Computed values

AlCrO3 in R3c, #161
functional: r2SCAN+U
maximum local magnetic moment: 2.47 μB
magnetisation μ0M: 0.77 T
E(lowest non-FM order) − E(FM): 8 meV per magnetic atom

OsRe3V4 in Im-3m, #229
functional: PBEsol
net magnetization: 0.0 μ_B/atom

Ge5P12Se5 in P21/m, #11
functional: r2SCAN+rVV10
exfoliation energy: 15.5 meV/Å²

TaO2Br in Cmcm
functional: r2SCAN
high-frequency dielectric constant: 4.36
frequency of the lowest Γ-point optical mode: -40 1/cm
highest phonon frequency at Γ with the non-analytical term correction: 857 1/cm

CrTaW in Imma, #74
functional: PBEsol
atomic volume: 15 Å³/atom

Sb2Te in P-3m1, #164
functional: rev-vdW-DF2
atomic volume: 31 Å³/atom

MnAg3 in Pm-3m
functional: PBEsol
electrical resistivity due to phonon scattering at room temperature along the least resistive direction: 9.36 micro-ohm cm
magnitude of the mean phonon-limited current spin polarization: 0.00 %
largest phonon-limited transport spin polarisation along any direction: 0.00 %

AlDy3S7Sc in P63, #173
functional: r2SCAN+rVV10
highest plasma frequency ωp in any direction: 1.97 eV
ωp,max/ωp,mid: 3.1